Computed values

r2SCAN gives a Zn atom (bonded to 4 O; 3.85 Å from the defect) at interstitial H (charge +1; as a hydroxyl; nearest metals Zn at 2.3 Å, Ga at 2.5 Å, Zn at 2.6 Å, Ga at 2.7 Å and Zn at 3.4 Å) in amorphous InGaZnO4 (a-InGaZnO4) (remark: such values missed their lab check; a learned potential made the glass) a quadrupole coupling C_Q of ⁶⁷Zn of 17.1 MHz and a field-gradient asymmetry η of 0.22.